DFT results

compound; case; method; remark; energy barrier for polarization reversal [meV per 4-atom cell]
ML SnS (SnS structure); with +1% strain applied biaxially, polarization flipped uniformly at constant lattice parameters; r²SCAN+rVV10; not checked against measurements; 111.25
ML GeS (structure type: SnS); with -4% strain applied biaxially, polarization flipped uniformly at constant lattice parameters; PBEsol; not checked against measurements; 32.81
an SnS-type monolayer of GeSe; at -2% biaxial strain, uniform polarization reversal at fixed lattice; PBEsol; not checked against measurements; 10.88
ML SnSe (structure type: SnS); with +2% strain applied biaxially, polarization flipped uniformly at constant lattice parameters; HSE06 on r²SCAN+rVV10 geometries; "not checked against measurements; not at this method's own saddle"; 85.07